crystal & system & method & remark & result \\
\hline
CNH adsorbed on the N/Ti termination of TiN(100) & - & optB88-vdW//rev-vdW-DF2 & the same calculation in rev-vdW-DF2 missed its lab check & ΔE$_{form}$ with CH$_4$, NH$_3$ and H$_2$ gases as the energy reference 2.72 eV \\
hexagonal close-packed elemental ruthenium & ruthenium vacancy & r²SCAN & the same calculation in PBEsol missed its lab check & relaxation volume ΔV$_{rel}$ -4.2 Å3; rate of change of formation energy with (001) in-plane biaxial tensile strain 125 meV/%; ∂E$_{form}$/∂ε for [100] uniaxial loading with free lateral relaxation, tensile strain positive 46 meV/% \\